First-principles data

Task: estimate the r²SCAN result for ZrTi$_{3}$B$_{2}$ (Cm).
Answer: v$_{t}$ (polycrystal) 4.343 km s⁻¹ and elastic Debye temperature θ$_{D}$ 594.3 K

Q: What does LDA give for InAl$_{4}$Sb$_{5}$ (Imm2)?
A: The E$_{form}$ is -0.14 eV per atom.

Q: What does r²SCAN give for the ScRhAu$_{2}$ (100) surface (I4/mmm) (thickness t = 7.8 Å)?
A: The mean nearest-neighbor separation is 2.692 Å, the vertical distance between the film's topmost and bottommost nuclei is 6.000 Å and the shortest interatomic distance d$_{min}$ is 2.556 Å.

Task: estimate the HSE result for the (110) surface of TiRh8 (I4/mmm) (11.4 Å film).
Answer: WF 4.74 eV

Task: estimate the SCAN+rVV10 result for Mo substituting for W in Nb4WC2N3 (P-6m2) (1 in 4).
Answer: density of electronic states g(E) within roughly 0.4 eV on either side of the Fermi level 0.327 states/eV per atom

Q: What does rev-vdW-DF2 give for a platinum-on-palladium substitution (PtPd) in HfPd$_{2}$Te$_{6}$ (P$\bar{3}$m1) (1 out of 8)?
A: The density of electronic states g(E) within roughly 0.4 eV on either side of the Fermi level is 0.493 states/eV per atom.

Q: What does AM05 give for orthorhombic KNbO$_{3}$?
A: The calculated largest E$_{g}$ near the Fermi energy is 1.942 eV and the calculated E$_{LUMO}$ − E$_{HOMO}$ is 1.942 eV.

Task: estimate the r²SCAN+rVV10 result for a neutral Al-on-Pt antisite in CoPt2Al4 (R-3m) (28-atom cell).
Answer: density of electronic states g(E) within roughly 0.4 eV on either side of the Fermi level 0.318 states/eV per atom

Task: estimate the GGA-PBEsol result for the neutral titanium vacancy (VTi) in ZrTi$_{2}$N (Cmmm) (supercell of 36 atoms).
Answer: density of electronic states g(E) within roughly 0.4 eV on either side of the Fermi level 0.741 states/eV per atom

Task: estimate the r²SCAN result for Pd$_{8}$Zn$_{2}$As (Immm).
Answer: length of lattice vector a 4.406 Å, unit-cell edge length b 5.683 Å, length of lattice vector c 13.27 Å, density 10.57 g/cc, mean nearest-neighbor separation 2.544 Å and shortest interatomic distance d$_{min}$ 2.402 Å

Q: What does HSE give for Ru$_{4}$CoAu$_{4}$ (I4/mmm)?
A: The calculated electronic band gap is 0.00 eV.

Q: What does r²SCAN+rVV10 give for Tl substituting for Al (12-fold site) in Fe5Al8 (I-43m) (1 in 16)?
A: The density of electronic states g(E) within roughly 0.4 eV on either side of the Fermi level is 0.384 states/eV per atom, the degree of spin polarisation around E$_{F}$ is -31.97 %, the total spin magnetic moment of the cell is 17.16 Bohr magnetons and the max. atomic spin moment m$_{s}$ is 2.266 Bohr magnetons.

Task: estimate the r²SCAN result for a selenium-on-carbon substitution (Se$_{C}$) in CV$_{2}$ (P$\bar{3}$m1) (1 out of 9).
Answer: energy of substitution 3.76 eV

Task: estimate the r²SCAN result for the neutral platinum vacancy (VPt) in Fr$_{5}$PtPoO$_{2}$ (P4/mmm) (supercell of 36 atoms).
Answer: average displacement of first-nearest-neighbor atoms away from the defect site 0.383 Å and largest host-atom relaxation distance 0.383 Å

Task: estimate the r²SCAN+rVV10 result for a two-dimensional structure of GeO (Pca2$_{1}$) (2 ML).
Answer: hole effective mass (harmonic mean over directions) 3.095 m₀

Task: estimate the HSE result for a sulfur-on-bromine substitution (SBr) in NaHClBr (Cm) (1 out of 9).
Answer: calculated largest E$_{g}$ near the Fermi energy 3.470 eV, calculated E$_{LUMO}$ − E$_{HOMO}$ 2.330 eV, total spin magnetic moment of the cell 1 Bohr magnetons and max. atomic spin moment m$_{s}$ 0.510 Bohr magnetons